Computed values

With rVV10, we obtain for Br substituting for Te (6-fold site) in Sn2Sb2STe4 (P-3m1) (1 in 16) a computed E_gap (HOMO-LUMO) of 0.000 eV. Calculations on the (11-20) surface of NaMgCuF6 (P312) (7.7 Å film) with HISS (remark: doubtful: the run may have ended in a false, metastable or unconverged electronic or spin state) yield a CBM depth below vacuum of 7.05 eV. Calculations on the (100) surface of ReCr2O6 (P42/mnm) (6.7 Å film) with r2SCAN yield a computed electronic band gap of 0.00 eV. With r2SCAN, we obtain for a neutral Cd vacancy (next to 3 S and 1 Se) in Cd3Hg3S4Se2 (P3m1) (36-atom cell) a mean outward relaxation of the nearest neighbours around the defect of -0.095 Å and a maximum host-atom displacement of 0.269 Å. Calculations on Ag2Cu2Rh3 (Cmcm) with PBEsol yield a N(E) within ~0.4 eV of EF of 0.946 states/eV per atom, a spin polarization near the Fermi level of -3.94 %, a highest spin moment of any atom of 0.268 μB and a ΔH_mix relative to Rh3Cu4 (I4/mmm) and Rh3Ag4 (I4/mmm) of 43.03 meV per atom. Calculations on a thin (001)-oriented layer of PtFe2 (about 11 Å thick, with Cu for the outermost Fe) with r2SCAN (remark: doubtful) yield a N(E) within ~0.2 eV of EF of 0.486 states/eV per atom and a spin polarization near the Fermi level of -38.09 %. With HISS, we obtain for bowieite (Rh2S3) a computed electronic band gap of 1.59 eV. In the lab, Rh2S3 (Pbcn) shows a band gap of 0.8 eV (orthorhombic, thermal gap). Calculations on a neutral Se vacancy defect (Vac_Se) (next to 2 Hf and 1 Sn) in a sheet of Sn2HfS2Se4 (27-atom cell) with HISS yield a computed widest band gap in the vicinity of the Fermi level of 1.355 eV and a computed E_gap (HOMO-LUMO) of 1.355 eV. Calculations on ordered Cs0.75Na0.25Te (Immm) with r2SCAN yield an a-axis lattice constant of 5.849 Å, a b of 6.623 Å, a c of 20.61 Å, a crystallographic density Dx of 3.877 g/cm³, a mean nearest-neighbour distance of 3.266 Å and a shortest interatomic distance of 2.784 Å. With HSE06, we obtain for a (010) film of MgNi5 (about 11 Å thick) a computed electronic band gap of 0.00 eV. Calculations on Au4BaAs2 (C2/m) with MACE-MPA-0 (machine-learned potential) (remark: without LO-TO splitting) yield a top zone-centre optical mode of 181 cm-1. Calculations on ScCoPt2 (P4/mmm) with r2SCAN yield a N(E) within ~0.4 eV of EF of 0.487 states/eV per atom, a spin polarization near the Fermi level of -63.77 % and a highest spin moment of any atom of 1.890 μB.